Simulation summary

Compound; Symmetry; System; Theory; Nearest-neighbour Ca–F distance, charge state +1 [Å]; Displacement of Ca from the lattice site in charge state +1 [Å]; Nearest-neighbour Ca–F distance, charge state 0 [Å]; Displacement of Ca from the lattice site in charge state 0 [Å]; Nearest-neighbour Ca–F distance, charge state -1 [Å]; Displacement of Ca from the lattice site in charge state -1 [Å]
orthorhombic YF3; Pnma; Ca incorporated on the Y sublattice (CaY); DD-RSH-CAM; 2.24; 0.44; 2.27; 0.15; 2.36; 0.06